First-principles data

At the rev-vdW-DF2 level, the band of the O-H stretch of hydrogen-bonded OH bonded to Si (the lower in wavenumber of 2 such; one mode per cell) at the reacting site after the step Hf-O-H* + GaMe3 → Hf-O-GaMe2* + CH4 (earlier: HfCl4 binds at O-H and loses Cl as HCl, then H2O replaces the grafted group's Cl with OH, releasing HCl (three times)) on α-cristobalite SiO2(101) surface with 4.9 single silanol groups per nm² (1.6 nm² cell) (remark: not checked against measurements; the product may have lower forms) shows an IR intensity per cell with the field normal to the surface of 400 km/mol.